Simulation summary

| Compound | Space group | Functional | L* | a* (CIELAB colour) | b* | C* (CIELAB color) |
|---|---|---|---|---|---|---|
| monoclinic Al$_{11}$IrY | #12 | DFT-r2SCAN | 88 | 1 | 2 | 2 |
| orthorhombic InY$_3$ | #71 | DFT-r2SCAN | 77 | -2 | 0.00 | 2 |